Simulation summary

At the r2SCAN+rVV10 level, C9H5N in No. 2 (remark: doubtful) shows an average electron effective mass of 2.05 mₑ.
According to SCAN+rVV10, niobium(IV) sulfide in No. 187 has a DOS near EF (about ±0.4 eV) of 0.686 states/eV per atom.
According to PET-MAD-S 1.6 (machine-learned potential), hexagonal zinc telluride in No. 186 has an incompressibility of 47 GPa. In the lab, ZnTe (cubic ZnS type, F-43m) shows a bulk modulus of 51 GPa (mean cation polyhedral modulus, equals crystal's by symmetry).
According to LDA, CdSnSeTe in No. 156 (remark: doubtful: it includes the strain energy of another functional's geometry) has a ΔEf of -0.2 eV atom⁻¹.